Calculated properties

compound; space group; case; functional; remark; result
Ho3Zr2Sb3; P63/mcm, #193; -; r2SCAN+rVV10; -; "shear modulus 54 GPa; Young's modulus 135 GPa"
(10-1)-oriented Ta5Mo11 surface; Pm, #6; -; the study of adsorption in HSE06 (starting from r2SCAN's structures); on one of two sides that nearly tie; adsorption energy of H by HSE06 -1.039 eV
Ag2InGaTe2Se2; C2, #5; Mg_i center; r2SCAN+rVV10, against HSE06's band edges; -; "defect's donor level, below the conduction-band bottom 0.21 eV; defect's deepest level, from the nearer band edge 0.26 eV"
Ag2CuPTe4; I-4, #82; N_i center; a hydrogen-like model (on r2SCAN+rVV10's band mass); a hydrogen-like estimate; "defect's acceptor level, above the valence-band top 0.02 eV; defect's deepest level, from the nearer band edge 0.02 eV"